{"compound": "baddeleyite (zirconia)", "system": "Bi substituting for Zr (BiZr), charge -1, atom: Zr with 7 O at 2.00 to 2.27 Å, 4.0 Å from the defect", "method": "PBEsol ΔSCF on r2SCAN geometries", "remark": "such values missed their lab check, which had only other elements", "core-level Zr 3d binding-energy shift (relative to the perfect crystal) [eV]": -0.29}